Computed values

Formula  Space group  Case  Method  Remark  Result
CaInF5  C2/c  Ca-on-In antisite  r2SCAN with HSE06 band edges  further charges may be stable  unpaired electrons (charge 0) 1; unpaired electrons (charge -1) 0.00
wurtzite ZnO  P63mc  Ag on Zn's site next to Sn on Zn's site  PBE0  at or just beyond a band edge in HSE06  transition level above valence band (+1/0) 3.10 eV; transition level below conduction band (+1/0) 0.11 eV
BaAg2SiSe4(101)  I-42m  terminated by a half-occupied layer of Ba, with Se beneath, from the bulk band edges  DFT-HSE06  -  ionization potential 3.5 eV
Co3MnO8  R-3m  -  r2SCAN+U+rVV10  -  energy of formation -1.0 eV per atom